According to PBEsol, Rh(111) with a quarter monolayer of O (remark: the added element's arrangement is assumed) has an electron work function of 5.74 eV.

According to r2SCAN on r2SCAN+rVV10 geometries, a C atom (in C5MoO5; bonded to O and Mo, and to Cu of the surface; one of 4 alike) of reacted Mo(CO)6 (split into C5MoO5 (on Cu) and CO (on Cu)) on adsorbate-free Cu(100) (θ = 0.99 nm⁻²) (remark: other products may be lower) has a ground-state q_Bader(C) of 0.79 e, a Q_Bader of C (final state, incl. core-hole charge) of 0.14 e and a Bader electrons gained by the adsorbate upon core-hole creation (overestimates the charge transfer) of 0.93.